Calculated properties

formula & symmetry & case & theory & remark & result \\
\hline
RuN2 & Pnnm & Au substituting for Ru, 1 in 8 & r²SCAN & - & density of electronic states g(E) within roughly 0.4 eV on either side of the Fermi level 0.322 states/eV per atom \\
monoclinic HfSe$_{2}$SnTe$_{2}$ & C2/m, monoclinic & (100) face, t$_{film}$ = 6.2 Å & r²SCAN & - & density of electronic states g(E) within roughly 0.2 eV on either side of the Fermi level 0.224 states/eV per atom \\
GaAlPSb & P3m1 & neutral Al vacancy (next to 1 P and 3 Sb), 48-atom cell, from the pure elements & GGA-PBEsol & doubtful & formation energy E$_{f}$ 1.7 eV \\
RbMgCrF6 & P312 & K substituting for Rb, 25% K & r²SCAN & - & total spin magnetic moment of the cell 12 μ_B; largest on-site spin moment 2.555 μ_B \\
monoclinic Ag$_{8}$AsPSb & C2, monoclinic & - & HSEsol+SOC & - & calculated bandgap 0.0 eV \\
tetragonal Hg$_{4}$MgSTe$_{4}$ & I$\bar{4}$m2, tetragonal & (100) face, t$_{film}$ = 4.5 Å & HSE & - & calculated bandgap 1.6 eV \\
tetragonal N$_{5}$Ti$_{2}$Zr$_{3}$ & I4/mmm, tetragonal & neutral Zr vacancy defect (VZr) (site 1 of 2), 50-atom cell, μ$_{i}$ = μ$_{i}$(pure element) & GGA-PBEsol & doubtful & formation energy E$_{f}$ 3.6 eV \\
HfSe$_{8}$Ta$_{2}$Zr & - & neutral Se vacancy defect (VSe) (next to 1 Ta and 2 Zr) in a sheet, 36-atom cell, μ$_{i}$ = μ$_{i}$(pure element) & GGA-PBEsol & - & formation energy E$_{f}$ 2.3 eV \\
orthorhombic K$_{2}$Li$_{2}$SnTe$_{4}$ & Fmm2, orthorhombic & (110) face, t$_{film}$ = 8.6 Å & LDA & - & ionisation energy 5.6 eV \\
orthorhombic GaNO$_{2}$Zn$_{2}$ & Cmc2$_{1}$, orthorhombic & (100) face, t$_{film}$ = 4.8 Å & SevenNet-0 (machine-learned potential) & - & surface formation energy 0.7 J/m^2 \\
Ti4SbN2S & P-6m2 & - & PET-MAD-S 1.6 (machine-learned potential) & - & lowest zone-center optical phonon frequency (negative if imaginary) 90.84 cm^-1 \\
rhombohedral BiCd$_{2}$O$_{6}$Y & R3, rhombohedral & - & MN12-SX & - & calculated E$_{gap}$ (HOMO-LUMO) 2.700 eV \\